(111)-oriented silicon with H termination (1 H per surface Si), reaction Si-H* + InMe3 → Si-InMe2* + CH4 (ligand exchange on a hydrogen-ended surface), in-plane supercell area of 1.15 nm² by transition-state theory on r2SCAN+rVV10 (remark: not checked against measurements) -> log10 of the reaction rate per free site (s⁻¹) from the gas phase at 1 Torr and 100 °C -9.2, log10 of the reaction rate per free site (s⁻¹) from the gas phase at 1 Torr and 200 °C -7.2, log10 of the reaction rate per free site (s⁻¹) from the gas phase at 1 Torr and 300 °C -5.8, log10 of the reaction rate per free site (s⁻¹) from the gas phase at 1 Torr and 400 °C -4.8, log10 of the rate constant (s⁻¹) for reaction from the adsorbed state at 100 °C -2.8, log10 of the rate constant (s⁻¹) for reaction from the adsorbed state at 200 °C 0.2
a-SiO2 with 4.1 surface OH sites per nm², etch step (*O)2SiF2 + FNO(g) → (*O)SiF3 + *ONO (FNO breaking the Si-O back bond; once the site has reacted with 1 HF), site: Si, initial bonds: F 1.57 Å, F 1.58 Å, O 1.60 Å, O 1.61 Å, bond broken: 1.61 Å, cell area: 1.45 nm² by transition-state theory on HSE06-D3(BJ)//r2SCAN+rVV10 with a CCSD(T) cluster correction (remark: r2SCAN+rVV10 missed its lab check on barriers; a lower path may exist; one patch of a glass that a learned potential made; one site of one small amorphous model; the surface is metastable, as it has a lower form) -> log10 of the reaction rate per free site in s⁻¹ from the gas phase at 1 Torr and 25 °C -1.0, log10 of the reaction rate per free site in s⁻¹ from the gas phase at 1 Torr and 250 °C 0.0, log10 of the reaction rate per free site in s⁻¹ from the gas phase at 1 Torr and 600 °C 0.7, log10 of the rate constant in s⁻¹ for reaction from the adsorbed state at 25 °C 2.6, log10 of the rate constant in s⁻¹ for reaction from the adsorbed state at 250 °C 6.4, log10 of the rate constant in s⁻¹ for reaction from the adsorbed state at 600 °C 8.4